Calculated properties

At the GGA-PBEsol level, CaCoS2O8 (C2/m) (ε_[100] = +0.5%, uniaxial) shows a largest spin moment on one atom of 2.609 μB, an energy relative to the unstrained cell of -0.004 meV/atom and a uniaxial stress, positive in tension of 0.350 GPa.
According to r2SCAN+rVV10, Sr2FeCuO4 (C2/m) (under 3 GPa) has a largest spin moment on one atom of 2.552 μB.
At the r²SCAN level, Ba3Sr2V5O14 (P1) shows a largest spin moment on one atom of 2.030 μB.
At the HSEsol level, NbMn2Te6 (C2/m) (+1.6% equibiaxial strain in (010), other strain components zero) shows a largest spin moment on one atom of 4.005 μB.